DFT results

| crystal | symmetry | theory | remark | highest zone-center phonon [cm-1] |
|---|---|---|---|---|
| orthorhombic Hf₂ZrN | Cmmm | HSE06 | without LO-TO splitting | 633 |